DFT results

Within r²SCAN, Co4Zn (space group R-3m) is found to have a formation energy of 0.04 eV per atom.
Within GGA-PBEsol, Ni9Ge (space group P4/mmm) is found to have a formation energy of 0.00 eV per atom.
Within r²SCAN, AlNbO3 (space group P2/c) is found to have a formation energy of -2.87 eV per atom.
Na4MoO4 (space group Cmcm) was studied in r²SCAN, where its formation energy equals -1.74 eV per atom.
Within r²SCAN, ScNbN2 (space group P63/mmc) (no spin) is found to have a formation energy of -1.87 eV per atom.
LaGa3N4 (space group Pbca) (no spin) was studied in r²SCAN, where its formation energy equals -0.73 eV per atom.
MnPdAs (space group Pnma) was studied in r²SCAN, where its formation energy equals -0.43 eV per atom.
Ni2Cu3 (space group P4132) was studied in r²SCAN, where its formation energy equals 0.06 eV per atom.
SrMnO2(SO4) (space group P21/m) was studied in r2SCAN+U, where its formation energy equals -2.14 eV per atom.
AgScMoO5 (space group I4/mmm) was studied in r²SCAN, where its formation energy equals -2.10 eV per atom.
RuV2O5 (space group Pc) was studied in r2SCAN+U, where its formation energy equals -2.03 eV per atom.
Within r²SCAN, Co12Rh13H7 (space group R-3m) is found to have a formation energy of 0.06 eV per atom.